Simulation summary

the reaction CHC(CH)OH* → CHCOH* + CH* on Ni(111) by RPBE//rev-vdW-DF2 (remark: not checked against measurements) -> ΔrE for separately adsorbed species -0.12 eV
bare TiN(100), reaction [C4H10N]* + Ru(tmm)(CO)3 → [C4H10N]Ru(tmm)(CO)2* + CO (Ru(tmm)(CO)3 = tricarbonyl(trimethylenemethane)ruthenium) at a full inhibitor layer of butylamine (bound by BuNH2 → C4H10N* + ½ H2; 5.6 per nm²), less one molecule per cell,, 1.78 nm² cell by rev-vdW-DF2//r²SCAN+rVV10 (remark: not checked against measurements; the separated products may be too high) -> overall energy change of reaction from isolated reactants to isolated products 1.69 eV
Cl transfer from TiCpCl3* to AlI₂* giving TiCpCl2* and AlClI₂* on Al-terminated γ-TiAl(110) by rev-vdW-DF2 (remark: this method puts whole depositions too far uphill) -> ΔrE for separately adsorbed species -0.95 eV
a-SiO₂ slab with 4.1 surface OH per nm², reaction O-H* + HfCl4 → O-HfCl3* + HCl at a full inhibitor layer of butanoic acid (bound by nPrCOOH + OH* → C4H7O2* + H2O; 3.4 per nm²), 1.45 nm² periodic slab model by r²SCAN+rVV10 (remark: not checked against measurements; one patch of a glass that a learned potential made; the slab has a lower form) -> reaction energy to the adsorbed products, relative to the separated reactants -0.74 eV, overall energy change of reaction from isolated reactants to isolated products -0.06 eV
amorphous MgSiO3, reaction Si-O + NH3 → Si-NH2 + H-O of one molecule with one Si-O bond, at one 1.65 Å bond picked for a low transition state, with the attacked Si bonded to 4 O, and the leaving O to 1 Si and 2 Mg at angles of 93° and 113° to the bond by PBE0-D3(BJ) on r²SCAN+rVV10 geometries (remark: the same calculation in r2SCAN+rVV10 missed its lab check on reaction energies; a learned potential made the glass; other bonds change too; the search is unsure in glasses with a metal) -> E(product) − E(empty glass) − E(free molecule) 0.31 eV
clean Ge(001)-(2×1) under −3.0% biaxial strain, reaction BH3(g) → BH2* + H* (dissociative adsorption) at the two atoms of one dimer (bare Ge and bare Ge), 2.41 nm² simulation cell by r²SCAN+rVV10 (remark: not checked against measurements; other bonds change too) -> energy of reaction, from isolated reactants to product -1.46 eV
decomposition of chemisorbed or physisorbed NH₂ to surface-bound NH and H on Al/Ni-terminated NiAl(110) by optB88-vdW//rev-vdW-DF2 (remark: not checked against measurements) -> ΔrE for separately adsorbed species -0.14 eV
H atom transfer from adsorbed CH₃CH₂C to the Si-terminated C54-TiSi₂(111) surface, leaving CH₃CHC* by r²SCAN+rVV10//rev-vdW-DF2 (remark: not checked against measurements) -> ΔrE for separately adsorbed species 0.16 eV
elementary step H₂* + Cl* → HCl* + H* on CoSi(100) with mixed Co/Si termination by r²SCAN+rVV10//rev-vdW-DF2 (remark: not checked against measurements; the slab's lower magnetic state isn't used) -> ΔrE for separately adsorbed species 1.26 eV
*CH₃CH₂CH₂CH₂ → *CH₃CH₂CH₂CH + *H over Pt(111) by RPBE//rev-vdW-DF2 (remark: not checked against measurements) -> ΔrE for separately adsorbed species 0.07 eV
NH₂/NH-terminated amorphous Si₃N₄ (4.3 NH₂/nm², 4.3 NH/nm²), reaction N-H* + Ru(dmpd)2 → N-Ru(dmpd)* + Hdmpd (Ru(dmpd)2 = bis(2,4-dimethylpentadienyl)ruthenium) at a full inhibitor layer of acetylacetone (enol) (bound by Hacac + NH2* → C5H7O2* + NH3; 3.4 per nm²), less one molecule per cell,, 1.16 nm² periodic slab model by rev-vdW-DF2//r²SCAN+rVV10 (remark: not checked against measurements; its edge-sharing tetrahedra may be unusually reactive; one patch of a glass that a learned potential made; the slab has a lower form) -> reaction energy to the adsorbed products, relative to the separated reactants 2.05 eV, overall energy change of reaction from isolated reactants to isolated products 2.01 eV
surface decomposition of CH₃CHC* to CH₂CHC* + H* on the Al termination of Al₃Ti(110) by optB88-vdW//rev-vdW-DF2 (remark: not checked against measurements) -> ΔrE for separately adsorbed species 0.30 eV
W(110) (clean surface), reaction HfCp(NMe2)3 → C11H22HfN3* + H* (by C-H scission; HfCp(NMe2)3 = (cyclopentadienyl)tris(dimethylamido)hafnium) at a full inhibitor layer of butanoic acid (bound by nPrCOOH → C4H7O* + O* + ½ H2; 4.0 per nm²), 1.48 nm² periodic slab model by rev-vdW-DF2//r²SCAN+rVV10 (remark: not checked against measurements; a product has no bond to the surface, and might desorb) -> reaction energy to the adsorbed products, relative to the separated reactants -0.24 eV
dissociation of adsorbed cyclo[CH(SiCl)CHCHCHCH] into cyclo[CH(Si)CHCHCHCH]* and Cl* on Ni/Si-terminated NiSi(111) by r²SCAN+rVV10//rev-vdW-DF2 (remark: not checked against measurements) -> ΔrE for separately adsorbed species -0.73 eV
vitreous Al₂SiO₅, reaction Si-O + H2O → Si-OH + H-O of one molecule with one Si-O bond, one site chosen for a low-lying TS, bond length 1.57 Å, attacked Si neighbors: 4 O, leaving O neighbors: 1 Si + 1 Al, Si–O–Al angle: 147° by r²SCAN on r²SCAN+rVV10 geometries (remark: the same calculation in r2SCAN+rVV10 missed its lab check on reaction energies; a learned potential made the glass; other bonds change too; the search is unsure in glasses with a metal; the attacked bond doesn't fully break) -> E(product) − E(empty glass) − E(free molecule) -0.31 eV
the reaction IrCl* → Ir* + Cl* on Ir(111) precovered with 5.8 I per nm², 1.03 nm² cell by optB88-vdW//rev-vdW-DF2 (remark: this method puts whole depositions too far uphill) -> ΔrE for separately adsorbed species -0.33 eV
Si0.5Ge0.5(100), with OH on each dimer's Si and H on its Ge, on alternate sides of the row, reaction Ge-H* + SiMe3(NMe2) → Ge-SiMe3* + HNMe2 (SiMe3(NMe2) = (dimethylamino)trimethylsilane), 1.22 nm² periodic slab model by r²SCAN+rVV10 (remark: not checked against measurements; one random arrangement of the alloy) -> reaction energy to the adsorbed products, relative to the separated reactants -0.81 eV, overall energy change of reaction from isolated reactants to isolated products -0.05 eV, byproduct desorption energy, E_des 0.77 eV
*CH₃C(CH₂)CH₃ → *CH₃C(CH)CH₃ + *H over Mo(110) by RPBE//rev-vdW-DF2 (remark: not checked against measurements) -> ΔrE for separately adsorbed species -0.37 eV
the reaction Ru(CH3)Cl3* → RuCl3* + CH3* on Al-terminated RuAl(100) by optB88-vdW//rev-vdW-DF2 (remark: this method puts whole depositions too far uphill; a bond is so stretched that an adsorbate may be little more than its pieces) -> ΔrE for separately adsorbed species 0.16 eV
decomposition of chemisorbed or physisorbed CH₃CH(CH)CH₃ to surface-bound CH₃CH(C)CH₃ and H on Al/Co-terminated CoAl(110) by RPBE//rev-vdW-DF2 (remark: not checked against measurements) -> ΔrE for separately adsorbed species -0.73 eV
chain-C6(ad) → 2 CCC(ad) on ruthenium (0001), chain-C6: a chain of bare carbon atoms by RPBE//rev-vdW-DF2 (remark: not checked against measurements) -> ΔrE for separately adsorbed species -0.45 eV
Cu(111) (clean surface), reaction SiH2I2 → SiH2I* + I* at a full inhibitor layer of aniline (bound by aniline → C6H6N* + ½ H2; 5.4 per nm²), less one molecule per cell,, 1.48 nm² periodic slab model by rev-vdW-DF2//r²SCAN+rVV10 (remark: not checked against measurements) -> reaction energy to the adsorbed products, relative to the separated reactants -0.04 eV
fluorinated monoclinic ZrO2(-111), with 18.0 F per nm², etch step *ZrF4 + *O + HF(g) + H2O(g) → *ZrF4-F + *O-H + H2O(g) (HF splitting its H-F bond over ZrF4 and O, with H2O as the proton's relay), at a site with one Zr that starts bonded to O at 1.97, O at 1.99, O at 2.24, F at 2.02, F at 2.07, F at 2.16 and F at 2.36 Å, 1.33 nm² cell by RPBE//r²SCAN+rVV10 (remark: not checked against measurements; an adsorbed atom ends beneath the surface; other bonds change too; the surface is metastable, as it has a lower form) -> energy of the separated products relative to the separated reactants for the best site found 0.77 eV
otherwise clean Si(001)-(2×1) surface, reaction SiH2CH3* → SiH(CH3)* + H* (decomposition of an adsorbed fragment; the group's H moves to a surface Si atom that is bonded to its site, and its Si atom bonds to a surface Si atom that is bonded to its site) at neighbouring atoms of two dimers in one row (Si-SiH2CH3 and Si-H), 2.36 nm² simulation cell by rev-vdW-DF2//r²SCAN+rVV10 (remark: not checked against measurements; a bare dimer is flat rather than buckled in some state) -> energy of the products relative to the reactants -0.11 eV